Computed values

Q: What does DFT-PBEsol give for GaI3O9 (P6_3) (remark: without LO-TO splitting)?
A: The highest zone-center phonon frequency is 792 cm⁻¹.

Q: What does DFT-PBE give for MgO ((111) plane strained biaxially by -1.6%)?
A: The static dielectric constant is 9.9.
In experiments on unstrained MgO (cubic, Fm-3m), the static permittivity is 9.65 (298 K).

Task: estimate the PBE+D3(BJ) result for Sb2AlP2As (Cm).
Answer: formation energy 0.06 eV per atom

Q: What does DFT (LDA) give for quartz (O2Si) (P3_121)?
A: The calculated band gap is 6.15 eV.
Measurements on O2Si (P3121) find a band gap of 9.0 eV (quartz, approximate).